Simulation summary

compound & system & method & remark & result \\
\hline
O at the Mo(110)/bcc Ta(110) coincidence interface & 0.63 nm² of interface per solute atom, supercell with 9:8 surface cells, rotation angle 19.5°, in-plane strains in Ta of 1.1% and 1.1% & DFT-r2SCAN & this method missed its lab check; an idealized interface, with no sites tried inside the Ta; an atom of the conductor has entered the other material & ΔW_sep per solute atom (Rice-Wang), solute on the Mo fracture surface, negative for embrittlement -1.46 eV; areal change in interface separation energy caused by the solute, solute left on the Mo surface -0.37 J m⁻² \\
amorphous Al2O3 surface with an OH density of 7.2 nm⁻² & reaction [C6H5O]* + MoO2Cl2 → Cl* + [C6H5O]MoO2Cl at a full inhibitor layer of phenol (bound by phenol + OH* → C6H5O* + H2O; 3.6 per nm²), lateral cell area: 1.11 nm² & rev-vdW-DF2//r²SCAN+rVV10 & not checked against measurements; from a constrained structure, not a true saddle; one patch of a glass that a learned potential made; the products lie above the transition state; the slab has a lower form & apparent activation energy relative to the separated reactants 0.29 eV \\
a-InGaZnO4 (cooling rate 3 K/ps) & Ga atom (bonded to 5 O at 1.84 to 2.29 Å), melt-quench model no. 4, without defects & DFT-r2SCAN & such values missed their lab check; a learned potential made the glass & ⁷¹Ga C_Q 17.2 MHz; asymmetry parameter of the nuclear quadrupole interaction 0.75 \\
adatom of rhodium on the Rh–Si-terminated (010) facet of RhSi in the MnP structure & unreconstructed & DFT-PBEsol & the same calculation in r2SCAN missed its lab check on pure metals' adatoms & migration barrier along [100] 1.21 eV; activation energy Q for [100] diffusion, formation plus migration, at exact stoichiometry and 300 °C 1.55 eV \\
SiO2(101) (α-cristobalite) with 4.9 F nm⁻² & etch step F2(g) → 2 F (near the surface, with no covalent bond to it), with none of the surface's bonds parted, where F isn't free, but shares its unpaired electron with O, 2.0 Å away (the first reaction of F2 near the Si-O back bond of (*O)SiF3; once the site has reacted with 2 HF), lateral cell area of 1.63 nm² & RPBE//r²SCAN+rVV10 & not checked against measurements; its electronic state is in doubt & reaction energy referenced to the separated reactants 1.32 eV \\
aqueous cleavage of the Si-O bond of Si(OH)2-O in the ring Si(OH)2O(Si(OH)2O) (a cluster model of strained SiO2) by water (helped by H3PO4) & 3 additional explicit water molecules, 1 M etchant, associative mechanism & PBE0-D3(BJ)/SMD//B3LYP-D4 & this method missed its lab check; in ωB97M-V/SMD it lies below a neighboring minimum, so is no barrier from that side & Gibbs free energy change from the isolated reactants to the second transition state (hydrogen transfer) at 25 °C 10.4 kJ/mol; Gibbs energy ΔG at 25 °C of transition state 3 (silicon–oxygen bond cleavage accompanied by hydrogen transfer) referenced to infinitely separated reactants 6.8 kJ/mol \\
N dangling bond bonded to two Si, close to the interface of Si3N4 on polar Al0.25Ga0.75N faces & 5.5 Å into the amorphous Si3N4 from interface 1, the metal face, (0001), of Al0.25Ga0.75N against Si3N4, total charge 0, reaction: N• + H2 → N-H + H & LC-ωPBE & one path at one site in one model; an end point may not be fully relaxed; the path dips below its end; not checked against measurements & ΔE_rxn -1.15 eV \\
h-Al2Ti & structure optimized with r2SCAN, axes chosen so that b > c > a & DFT-r2SCAN & - & ballistic conductance per unit area across the (001) plane 0.329 ×10¹⁵ S/m²; ballistic conductance per unit area across the (100) plane 0.473 ×10¹⁵ S/m²; ballistic conductance per unit area across the (010) plane 0.401 ×10¹⁵ S/m²; ballistic conductance per unit area across the (110) plane 0.460 ×10¹⁵ S/m²; ballistic conductance per unit area across the (101) plane 0.423 ×10¹⁵ S/m²; ballistic conductance per unit area across the (011) plane 0.337 ×10¹⁵ S/m² \\